Computed values

Q: What does PBE give for GaSb (gallium antimonide)?
A: The volume is 30 Å³ per atom.